DFT results

PtNb2S6 (C2/m) | MS1 (remark: doubtful: differences from other cells or methods may come from unequal k-meshes, smearings or other settings) | near-Fermi-level density of states (DOS, window half-width ≈ 0.2 eV): 0.447 states/eV per atom
Hf3Ta3Si4 (Amm2), -2% [100] uniaxial strain | OFR2 | near-Fermi-level density of states (DOS, window half-width ≈ 0.2 eV): 0.297 states/eV per atom
L12 FePd3 (Pm-3m), at 2.5 gigapascals | r2SCAN-L | near-Fermi-level density of states (DOS, window half-width ≈ 0.2 eV): 0.778 states/eV per atom | spin polarisation near the Fermi level: -55.02 % | largest local magnetic moment (spin contribution): 3.315 Bohr magnetons; vs experiment: FePd3 (Cu3Au type, Pm-3m) at ambient pressure: ordered moment = 2.86 μB (for Fe)
InGeSb (Cm) | r2SCAN meta-GGA | near-Fermi-level density of states (DOS, window half-width ≈ 0.2 eV): 0.369 states/eV per atom
LaOs2Ga2C (P4/mmm) | r2SCAN meta-GGA | near-Fermi-level density of states (DOS, window half-width ≈ 0.2 eV): 0.506 states/eV per atom
FeNi2Ge (Fm-3m) | EV93 | near-Fermi-level density of states (DOS, window half-width ≈ 0.2 eV): 0.661 states/eV per atom | Fermi velocity averaged over the Fermi surface: 3.897 10⁵ m/s | spin polarisation near the Fermi level: -32.48 % | largest local magnetic moment (spin contribution): 2.828 Bohr magnetons
D022 NbAl3 (I4/mmm), +0.75% shear strain between [100] and [001] | MGGAC | near-Fermi-level density of states (DOS, window half-width ≈ 0.2 eV): 0.148 states/eV per atom
TiMoS2Te2 (P3m1) | DFT-LDA | near-Fermi-level density of states (DOS, window half-width ≈ 0.2 eV): 0.410 states/eV per atom